DFT results

Formula; Theory; Result
strontium zirconate/strontium stannate interface, coherently strained to (001)-oriented LaScO3; a dielectric-dependent hybrid+SOC; "valence band offset E_v(SrZrO3) − E_v(SrSnO3) 0.106 eV; computed energy gap of SrZrO3 5.90 eV; computed energy gap of SrSnO3 4.25 eV"
MgS0.625Se0.125Te0.25/indium phosphide interface, coherently strained to (110)-oriented InP; HSE06+SOC; "valence band offset E_v(MgS0.625Se0.125Te0.25) − E_v(InP) -0.823 eV; computed energy gap of MgS0.625Se0.125Te0.25 3.03 eV; computed energy gap of InP 1.38 eV"
Ba0.5Ca0.5Zr0.75Sn0.25O3/SrHf0.25Ti0.75O3 on LaScO3(001); a dielectric-dependent hybrid+SOC; "valence band offset E_v(Ba0.5Ca0.5Zr0.75Sn0.25O3) − E_v(SrHf0.25Ti0.75O3) -0.688 eV; computed energy gap of Ba0.5Ca0.5Zr0.75Sn0.25O3 6.14 eV; computed energy gap of SrHf0.25Ti0.75O3 3.68 eV"
AlxGa1−xAs (x = 0.9375)/germanium interface, coherently strained to (110)-oriented GaAs; HSE06+SOC; "valence band offset E_v(Al0.9375Ga0.0625As) − E_v(Ge) -1.21 eV; computed energy gap of Al0.9375Ga0.0625As 1.96 eV; computed energy gap of Ge 0.711 eV"